Simulation summary

Task: estimate the DFT (PBEsol) result for a neutral O vacancy (6-fold site) in Ba2LaNbO6 (I4/m) (40-atom cell) (remark: doubtful: the moment doesn't fit the electron count, so bands are partly filled on this k-mesh).
Answer: net spin magnetic moment per cell 1.333 μ_B and largest on-site spin moment 0.061 μ_B

In the lab, AgGaTe2 (chalcopyrite, I-42d) shows a band gap of 1.32 eV (direct).
Q: What does HISS+SOC give for monoclinic AgGaTe2 (silver gallium telluride) (P21/c)?
A: The theoretical smallest direct gap is 1.428 eV.

Task: estimate the r2SCAN meta-GGA result for monoclinic Cr1 Fe2 Mn5 Mo4 (C2/m) (remark: doubtful: the cell and its end members may not have kept one structure).
Answer: mixing energy relative to Mo2Cr3Fe and Mo2Mn3Fe in the R-3m structure 49.88 meV per atom

Q: What does DFT (PBEsol) give for a substitutional N impurity at the O site in monoclinic Cs2 F4 O2 Te1 (C2/m) (on 1 of 8 sublattice sites)?
A: The net spin magnetic moment per cell is 1 μ_B and the largest on-site spin moment is 0.711 μ_B.

Q: What does mBEEF give for tetragonal Ru4 Ta5 W1(101) (P4/mmm) (9.4 Å slab) (remark: doubtful: it includes the strain energy of another functional's geometry)?
A: The surface energy σ is 2.84 J/m².

Task: estimate the sX-LDA result for orthorhombic ordered AgTe0.5S0.5(110) (Cmc21) (4.1 Å slab) (remark: doubtful: this k-mesh is coarse for a metal).
Answer: EA 3.74 eV

Q: What does DFT (PBEsol) give for a substitutional Sr impurity at the Ca site in tetragonal Ca2 Mg1 Pd4 Sb3 (P-4m2) (on 1 of 8 sublattice sites)?
A: The substitutional energy is -0.17 eV.

Task: estimate the optB88-vdW result for a neutral H interstitial defect in tetragonal Mg1 O3 Zn2 (I-4m2) (30-atom supercell, referenced to the pure elements) (remark: doubtful: it includes the strain energy of another functional's geometry).
Answer: defect formation energy 1.80 eV

Q: What does r2SCAN meta-GGA give for tetragonal ordered Fe2Ga0.5Al2.5(110) (P4/mmm) (8.2 Å slab) (remark: doubtful)?
A: The work function Φ is 4.46 eV.

Q: What does DFT (PBEsol) give for monoclinic Ca1 Cu1 Ga2 Si1 (C2)?
A: The atomic volume is 17.3 Å3/atom.

Q: What does DFT (PBEsol) give for tetragonal Al1 Co2 Ir1(110) (P4/mmm) (5.5 Å slab)?
A: The surface energy σ is 2.76 J/m².

Q: What does DD-r²SCANH give for orthorhombic Be1 Te2 Zn1 (Pmc21)?
A: The theoretical bandgap is 2.63 eV.

Task: estimate the r²SCAN+rVV10 result for Pt substituting for Co (site 2 of 3) in VCo7 (P-6m2) (1 in 21) (remark: doubtful).
Answer: density of electronic states g(E) within roughly 0.4 eV on either side of the Fermi level 0.799 states/eV per atom, spin polarization near EF -61.68 %, net spin magnetic moment per cell 26.14 μ_B and largest on-site spin moment 1.945 μ_B

Q: What does DFT-LDA give for a neutral missing In atom (next to 1 Ga, 1 S and 2 Se) in monoclinic Ga1 In3 S2 Se2 (Cm) (24-atom supercell, referenced to the pure elements) (remark: doubtful: it includes the strain energy of another functional's geometry)?
A: The defect formation energy is 2.99 eV.

Q: What does rev-vdW-DF2 give for a substitutional Ag impurity at the In site in rhombohedral In3 Mg1 Pd3 (R-3m) (on 1 of 12 sublattice sites)?
A: The density of electronic states g(E) within roughly 0.4 eV on either side of the Fermi level is 0.389 states/eV per atom.

Q: What does PET-OMat-S (machine-learned potential) give for Be2Sn2P3Bi (P1)?
A: The atomic volume is 22.5 Å3/atom.

Task: estimate the HSE06 hybrid DFT result for tetragonal Ga3 V1(100) (I4/mmm) (3.7 Å slab).
Answer: magnetic moment per atom 0.72 μB/atom

Task: estimate the BEEF-vdW result for triclinic Au3 Ge2 (P-1).
Answer: density of electronic states g(E) within roughly 0.2 eV on either side of the Fermi level 0.341 states/eV per atom

Q: What does HSE06 hybrid DFT give for monoclinic Hg6 Mg4 S5 Se2 Te3 (C2)?
A: The theoretical density is 5.914 g/cm^3, the average distance from each atom to its closest neighbor is 2.571 Å, the a-axis lattice constant is 6.113 Å, the b is 30.14 Å, the lattice parameter c is 6.100 Å and the β (conventional cell) is 89.99 °.

Task: estimate the HSE06 hybrid DFT result for P substituting for As in BaNi2As2O8 (R-3) (1 in 8).
Answer: a-axis lattice constant 4.933 Å, lattice parameter c 24.10 Å, mean distance between the dopant and its 4 nearest neighbours 1.547 Å and relative change in mean atomic volume -0.958 %

Task: estimate the HISS result for tetragonal Ag2 Hg1 Se4 Si1(100) (I-42m) (14.6 Å slab).
Answer: EA 5.16 eV

Task: estimate the HSE06 hybrid DFT result for a neutral Ga-on-Al antisite (site 5 of 6) in GaAl6P6As (R3m) (42-atom cell, from the pure elements) (remark: doubtful: it includes the strain energy of another functional's geometry).
Answer: defect formation energy 0.43 eV

Task: estimate the DFT (PBEsol) result for a slab model of the (110) surface of Au2 In1 Y1 (slab thickness of about 7 Å).
Answer: work function Φ 3.90 eV

Experiment gives undoped MgSiO3 (enstatite, Pbca) a band gap of 8.8 eV (300 K, normal-incidence specular reflectance).
Q: What does HSE12 give for Nb substituting for Si in high-pressure clinoenstatite (MgSiO3) (C2/c) (1 in 8)?
A: The theoretical widest band gap in the vicinity of the Fermi level is 3.509 eV, the theoretical energy of the lowest unoccupied state relative to the highest occupied state is 3.344 eV, the net spin magnetic moment per cell is 1 μ_B and the largest on-site spin moment is 0.466 μ_B.